Computed values

the aqueous [Fe(C6H5N3)2(H2O)4]³⁺ ion (octahedral, sextet, ligand bound by 2 ring N, protonated at ring N ×2; ligand, in any protonation state: benzotriazole) was studied in ωB97M-V/SMD//B3LYP-D4 with 12 explicit outer waters, where its total intrinsic atomic orbital (IAO) charge on the outer waters equals 0.83 e.